| compound | space group | case | functional | remark | ⁷³Ge hyperfine principal value A<sub>1</sub> (ordered by increasing magnitude) [MHz] | principal HFCC A(⁷³Ge), intermediate in magnitude [MHz] | largest-magnitude principal value of the ⁷³Ge hyperfine tensor [MHz] |
|---|---|---|---|---|---|---|---|
| diamond-cubic germanium | Fd-3m | platinum substitutional, at the measured lattice, charge -1, spin 1/2, about Cs symmetry, nucleus: Ge with 4 Ge at 2.45 Å, 6.2 Å from the atom with the most spin, mean of 2 alike | HSE06 | sensitive to the k-mesh; rough, as it's sensitive to the k-mesh; the isotropic part lacks core polarization | -10.3 | -10.6 | -16.6 |
| tetragonal germanium dioxide | - | zinc on the germanium site, charge -1, spin 1/2, about D2h symmetry, nucleus: Ge with 6 O at 1.87 to 1.91 Å, 5.74 Å from the atom with the most spin, mean of 2 alike | HSE06 | the isotropic part lacks core polarization | 1.02 | 1.04 | 1.06 |
| zinc-blende SiGe | - | platinum on the silicon site, an ordered alloy, charge +1, spin 1/2, about C3v symmetry, nucleus: Ge with 3 Si at 2.39 to 2.42 Å and 1 Pt at 2.43 Å, 2.43 Å from the atom with the most spin, mean of 3 alike | HSE06 | sensitive to the k-mesh; rough, as it's sensitive to the k-mesh; the isotropic part lacks core polarization | 0.09 | -0.47 | -5.67 |
| 2H-aluminum nitride | - | germanium-silicon pair (Ge<sub>Al</sub>–Si<sub>Al</sub>), charge +1, spin 1/2, about Cs symmetry, nucleus: Ge with 4 N at 1.93 to 2.24 Å, part of the defect and with the most spin | HSE06 | this charge is never the stable one; the isotropic part lacks core polarization | -708 | -711 | -737 |
| C | Fd-3m | B on C's site next to Ge on C's site, charge 0, spin 1/2, about C3v symmetry, nucleus: Ge with 3 C at 1.78 Å and 1 B at 1.86 Å, part of the defect, 1.86 Å from the atom with the most spin | HSE06 | the isotropic part lacks core polarization | -31.4 | -31.4 | -103 |